First-principles data

diamond cubic Si (space group Fd-3m), N on Si's site next to Sn on Si's site, charge +1, C3v symmetry by PBEsol at r²SCAN's lattice (remark: may depend on the cell's size and k-points) -> mean distance from N to 3 Si neighbours (for the defect's N) 1.947 Å
beta-N4Si3 (space group P63/m), point defect N_i, charge -3, C3h symmetry by PBEsol at r²SCAN's lattice -> mean distance from N to 3 Si neighbours (for the defect's N) 1.759 Å